We ran r²SCAN on Bi_B in cubic BAs (F4̄3m) (charge state +2) (remark: such values missed their lab check; one k-point can split like atoms by about 0.3 eV) and found that its average change in arsenic 3d binding energy from its perfect-crystal value for 4 atoms 2.5 Å from the defect center (initial-state approximation) is 1.35 eV.